crystal  system  method  remark  quadrupole coupling C_Q of ¹⁷O [MHz]
InGaZnO4 with an amorphous structure  O atom (bonded to 2 In and 2 Ga; 2.44 Å from the defect) at an O vacancy (charge 0; the missing O was bonded to 1 In, 1 Ga and 1 Zn; nearest metals In at 1.8 Å, Zn at 1.9 Å, Ga at 2.3 Å, In at 2.9 Å and In at 3.5 Å)  LAK on r2SCAN geometries  such values missed their lab check; a learned potential made the glass  3.32